DFT results

CoNi3Si4 in No. 6 | LDA (remark: doubtful: it includes the strain energy of another functional's geometry) | energy of formation: -0.60 eV per atom
C4GePb5 in No. 160 | rev-vdW-DF2 | energy of formation: 1.29 eV per atom
Cu2H3IO3 in No. 166 | r2SCAN | energy of formation: -0.76 eV per atom
AuC2CsN2 in No. 148 | PBEsol | energy of formation: -0.04 eV per atom
CdClI2Mg2P in No. 123 | PET-OMAD-S (machine-learned potential) | energy of formation: -0.75 eV per atom
CoZnOTe in R3m | optB86b-vdW (remark: doubtful: it includes the strain energy of another functional's geometry) | energy of formation: -0.57 eV per atom
InLa2O6Sc in No. 123 | PBEsol | energy of formation: -2.87 eV per atom
BiGeSbTe4, free-standing 2D crystal | PBEsol | energy of formation: -0.10 eV per atom
Ge2S3Se in P3m1 | PBE+D3(BJ) | energy of formation: -0.31 eV per atom
anti-K2NiF4-type OSb2Sr4 | PBEsol | energy of formation: -1.62 eV per atom
Ni2O6RuSc in No. 146 | PBEsol (remark: not the ground state; doubtful) | energy of formation: -1.62 eV per atom
AlInN3Sc in No. 12 | LAK (remark: doubtful: it includes the strain energy of another functional's geometry) | energy of formation: -0.93 eV per atom
S4SnW in No. 156 | PET-OMat-S (machine-learned potential) (remark: doubtful: it includes the strain energy of another functional's geometry) | energy of formation: -0.35 eV per atom
AgCo in No. 221 | r2SCAN | energy of formation: 0.59 eV per atom
SiTa2 in No. 164 | r2SCAN (remark: doubtful: it includes the strain energy of another functional's geometry) | energy of formation: 0.00 eV per atom [expt.: SiTa2 (I4/mcm): formation enthalpy -126 kJ/mol (298 K)]
BiCl12Cs4Ta in No. 166 | PBE+D3(BJ) | energy of formation: -1.77 eV per atom
Se4TaW in No. 164 | PET-OMat-S (machine-learned potential) (remark: doubtful: it includes the strain energy of another functional's geometry) | energy of formation: -0.65 eV per atom
AlKSTe in No. 25 | revPBE | energy of formation: -0.93 eV per atom
BiIn3Se3Te3, free-standing 2D crystal | rSCAN | energy of formation: -0.44 eV per atom
AgBrFNa in No. 160 | PET-MAD-S 1.6 (machine-learned potential) | energy of formation: -1.57 eV per atom
Ti2VS2Se4 in P3m1 | PBE (remark: doubtful: it includes the strain energy of another functional's geometry) | energy of formation: -1.05 eV per atom
HfO5W in No. 107 | revTPSS (remark: doubtful: it includes the strain energy of another functional's geometry) | energy of formation: -2.46 eV per atom
CCr2N in No. 166, spins ferromagnetic | r2SCAN (remark: doubtful: it includes the strain energy of another functional's geometry) | energy of formation: -0.26 eV per atom
ordered In0.5Al0.5P0.5Sb0.5 in No. 156 | PET-MAD-S 1.6 (machine-learned potential) | energy of formation: -0.33 eV per atom
PtSiW in No. 62 | MACE-MPA-0 (machine-learned potential) (remark: doubtful: it relaxed to a cell whose proportions differ from the given one's by over 8%) | energy of formation: -0.29 eV per atom
CaMgCo2Al8 in Cmmm | LDA | energy of formation: -0.31 eV per atom
AgLiSe in No. 129 | MACE-MPA-0 (machine-learned potential) | energy of formation: -0.59 eV per atom
ordered GeS0.8Se0.2 in No. 139 | SevenNet-0 (machine-learned potential) (remark: doubtful: it relaxed to a cell whose proportions differ from the given one's by over 8%) | energy of formation: -0.18 eV per atom
MgZn5O6 in P3m1 | PBE | energy of formation: -1.62 eV per atom
BaSn in Cmcm | PET-OMat-S (machine-learned potential) | energy of formation: -0.71 eV per atom
C2Co2LiO7 in No. 9 | PBE+U | energy of formation: -1.72 eV per atom
PtCoGe2 in Pmc21 | revTPSS (remark: doubtful: it includes the strain energy of another functional's geometry) | energy of formation: -0.43 eV per atom